Calculated properties

CaZnO2 (Pna21); r2SCAN meta-GGA; isochoric specific heat at 298 K: 0.594 J/(g K)
O7 Rb2 Se2 (C2/c); r2SCAN meta-GGA; strongest infrared line: 931 cm-1; strongest infrared line's intensity: 734 km/mol; total infrared intensity: 3314 km/mol; highest polar longitudinal frequency: 986 cm-1
Cr1 In2 O6 Sc1 (R3), T = 600 K; r²SCAN+U; frequency below which heat is carried (50%): 68 cm-1; frequency below which heat is carried (90%): 151 cm-1
wülfingite (Zn(OH)₂), T = 300 K; r2SCAN meta-GGA; cubic forces at classical thermal displacements percent of harmonic: 23; four phonon percent of heat carrying phonons scattering: 17; tunnelling percent of conductivity: 3
C₈H₁₀N₄NiO₆S₂ (P1̄); r²SCAN+rVV10; vibrational free energy (50 K): 185 meV/atom; vibrational free energy (100 K): 184 meV/atom; vibrational free energy (200 K): 179 meV/atom; vibrational free energy (298 K): 169 meV/atom; vibrational free energy (600 K): 118 meV/atom; vibrational free energy (1000 K): 11 meV/atom
Cr1 Nd1 S3 (Pnma); r2SCAN meta-GGA; rms displacement along one axis at 0 K (Nd): 0.035 Å; rms displacement along one axis at 0 K (Cr): 0.041 Å; rms displacement along one axis at 0 K (S): 0.048 Å
Ag2 Se3 Te1 Y2 (Cm), conduction-band electrons; HSE06+SOC; Seebeck coefficient at 300 K (doping 1e+18 per cm³): -417 μV/K; Seebeck coefficient at 300 K (doping 1e+19 per cm³): -228 μV/K; Seebeck coefficient at 300 K (doping 1e+20 per cm³): -87 μV/K; Seebeck coefficient at 300 K (doping 1e+21 per cm³): -42 μV/K
Ag1 S4 Sn1 Y1 (Imma); HSE06 hybrid DFT; electronic permittivity: 6.53; refractive index: 2.55; birefringence: 0.030; reflectance below the gap: 0.191; electronic polarisability: 25.9 Å³ per formula unit
Li1 N3 (C2/m), conduction-band electrons; r²SCAN+SOC; highest power factor over relaxation time (with a coefficient of at least 100 microvolt per K, 300 K): 14 ×10¹⁰ W/(m K² s)
C₈H₄N₄O₂Pb (C222₁), hole transport; r²SCAN+SOC; Seebeck coefficient at 300 K (doping 1e+18 per cm³): 714 μV/K; Seebeck coefficient at 300 K (doping 1e+19 per cm³): 516 μV/K; Seebeck coefficient at 300 K (doping 1e+20 per cm³): 318 μV/K; Seebeck coefficient at 300 K (doping 1e+21 per cm³): 122 μV/K
Ag2 In2 S5 Zn1 (Cm); r2SCAN meta-GGA; vibrational free energy (50 K): 32 meV/atom; vibrational free energy (100 K): 26 meV/atom; vibrational free energy (200 K): 4 meV/atom; vibrational free energy (298 K): -29 meV/atom; vibrational free energy (600 K): -171 meV/atom; vibrational free energy (1000 K): -419 meV/atom
Ir1 Sb1 Te1 (P2₁3); r2SCAN meta-GGA; largest Pockels coefficient: 0.50 pm/V; largest n3r: 37.5 pm/V; largest n3r over the permittivity along the field: 1.61 pm/V; refractive index: 4.221